Al2As2InN in I-4m2, neutral arsenic self-interstitial (As_i), 30-atom supercell, referenced to the pure elements by DFT (LDA) (remark: doubtful: it includes the strain energy of another functional's geometry) -> energy of formation -0.4 eV
BaIO6Rh in P312, neutral hydrogen interstitial (H_i), 27-atom supercell, referenced to the pure elements by TM (remark: doubtful: it includes the strain energy of another functional's geometry) -> energy of formation 0.3 eV
Ti5Te8 in C2/m, neutral Te vacancy (site 2 of 3), 26-atom cell, Te-rich by DFT (PBEsol) -> energy of formation 2.8 eV
Ga3La2Pt4Si in C222, neutral platinum monovacancy (V_Pt) (site 3 of 3), 30-atom supercell, referenced to the pure elements by r²SCAN+SOC (remark: doubtful: it includes the strain energy of another functional's geometry) -> energy of formation 2.9 eV
CoNiP4W2 in P-3m1, neutral tungsten monovacancy (V_W), 32-atom supercell, referenced to the pure elements by revTPSS (remark: doubtful: it includes the strain energy of another functional's geometry) -> energy of formation 2.8 eV
Ti3VTe8 in R-3m, neutral N interstitial, 24-atom cell, from the pure elements by DFT (r2SCAN) (remark: doubtful: it includes the strain energy of another functional's geometry) -> energy of formation 0.5 eV
Cu2In2NiRhZr2 in P-4m2, neutral nickel monovacancy (V_Ni), 32-atom supercell, referenced to the pure elements by OFR2 (remark: doubtful: it includes the strain energy of another functional's geometry) -> energy of formation 1.1 eV
Os2Yb in P63/mmc, neutral osmium monovacancy (V_Os) (6-fold site), in the ytterbium-rich limit, using a cell of 36 atoms by hybrid DFT (HSE06) (remark: doubtful: it includes the strain energy of another functional's geometry) -> energy of formation 3.0 eV
RuPdSi4 in R-3m, neutral N interstitial, 24-atom cell, from the pure elements by DFT (PBEsol) -> energy of formation 0.1 eV
VNbO4 in Cm, neutral V vacancy (5-fold site), 36-atom cell, from the pure elements by hybrid DFT (HSE06) (remark: doubtful: it includes the strain energy of another functional's geometry) -> energy of formation 3.5 eV
Pt4Sr3Zn4 in I-42m, neutral strontium monovacancy (V_Sr), 33-atom supercell, referenced to the pure elements by DFT (PBEsol) (remark: doubtful) -> energy of formation 3.5 eV
Sc3Se2Si in C2/c, neutral scandium monovacancy (V_Sc) (site 2 of 2), 36-atom supercell, referenced to the pure elements by hybrid DFT (HSE06) (remark: doubtful: it includes the strain energy of another functional's geometry) -> energy of formation 2.7 eV
Mg2N4TiZr in P2/m, neutral titanium monovacancy (V_Ti), 48-atom supercell, referenced to the pure elements by PET-OMat-S (machine-learned potential) -> energy of formation 9.9 eV
La2OSn2Y2 in I4/mmm, neutral tin monovacancy (V_Sn), 35-atom supercell, referenced to the pure elements by SCAN+rVV10 (remark: doubtful: it includes the strain energy of another functional's geometry) -> energy of formation 3.8 eV
AgAuBaS2 in C2/m, neutral silver monovacancy (V_Ag), 30-atom supercell, referenced to the pure elements by DFT (r2SCAN) -> energy of formation 0.7 eV
MoS6Te2W3 in P3m1, neutral tellurium monovacancy (V_Te) (next to 3 W), 36-atom supercell, referenced to the pure elements by DFT (PBEsol) (remark: doubtful: it includes the strain energy of another functional's geometry) -> energy of formation 1.3 eV
CdLu4Pt in F-43m, neutral cadmium monovacancy (V_Cd), 24-atom supercell, referenced to the pure elements by DFT (r2SCAN) -> energy of formation 2.1 eV
AlBGa2P4 in P3m1, neutral gallium monovacancy (V_Ga) (site 1 of 2), 32-atom supercell, referenced to the pure elements by PET-OMat-S (machine-learned potential) -> energy of formation 3.8 eV
Ba3CaFe2O9 in P-3m1, neutral Fe vacancy, 30-atom cell, from the pure elements by DFT (r2SCAN) -> energy of formation 10.5 eV
Al2AsIn2Sb3 in Cm, neutral arsenic on the aluminum site (As_Al) (site 2 of 4), 48-atom supercell, referenced to the pure elements by DFT (PBEsol) (remark: doubtful: it relaxed to a cell whose proportions differ from the given one's by over 8%) -> energy of formation 1.4 eV
AuCZr2 in P21/m, neutral carbon monovacancy (V_C), 32-atom supercell, referenced to the pure elements by PET-MAD-S 1.6 (machine-learned potential) -> energy of formation 2.5 eV
Se10Sn3Zr2 in C2/m, neutral zirconium self-interstitial (Zr_i), 30-atom supercell, referenced to the pure elements by revTPSS (remark: doubtful: it includes the strain energy of another functional's geometry) -> energy of formation -2.5 eV
Ca2GeIr2Si in P4mm, neutral hydrogen interstitial (H_i), 24-atom supercell, referenced to the pure elements by TM (remark: doubtful: it includes the strain energy of another functional's geometry) -> energy of formation -0.5 eV
AsFrO6Te in P312, neutral lithium interstitial (Li_i), 27-atom supercell, referenced to the pure elements by SCAN+rVV10 (remark: doubtful: it includes the strain energy of another functional's geometry) -> energy of formation 0.8 eV